[TM] Ga7P3As4 [Imm2, no. 44], neutral arsenic-site vacancy (site 1 of 4), 28-atom cell, from the pure elements (remark: doubtful: it includes the strain energy of another functional's geometry): defect formation energy = 3.2 eV